Simulation summary

AgAuS$_{2}$ [C2/m, monoclinic] by DFT-LDA (remark: without LO-TO splitting) => ω$_{max}$(Γ) 320 1/cm
ordered MgZnSn$_{0.5}$Ge$_{0.5}$O$_{4}$ [C2/m, monoclinic] by WC => calculated electronic band gap 1.95 eV
RbRhS$_{2}$ [R$\bar{3}$m, rhombohedral] by RPA@r2SCAN => E$_{f}$ -0.95 eV atom⁻¹
W$_{3}$VC$_{4}$ [P$\bar{6}$m2, hexagonal] by PET-OMat-S (machine-learned potential) => E$_{f}$ -0.20 eV atom⁻¹
triclinic CaGe$_{2}$O$_{5}$ by DFT (PBEsol) => low-frequency dielectric constant 12.3; vs observed: CaGe2O5 (phase not stated): static permittivity = 10.9 (ceramic, at 10 GHz)
Ga5P3AsSb [R3m] by r2SCAN meta-GGA => lowest optical phonon frequency at Γ (imaginary shown as negative) 42.75 1/cm, orientation-averaged phonon thermal conductivity at 300 K 22.55 W/m-K, κ$_{ph}$(300 K) perpendicular to the c axis 27.00 W/m-K, average κ$_{L}$ at 300 K (isotopically pure) 23.17 W/m-K
MnCo$_{5}$Ni$_{2}$ [I4/mmm, tetragonal] by HSE06 hybrid DFT => lowest optical phonon frequency at Γ (imaginary shown as negative) 127.8 1/cm
LiNbO3-type ZnGeO3 [R3c] by SevenNet-l3i5 (machine-learned potential) => mean atomic volume 10.0 A^3/atom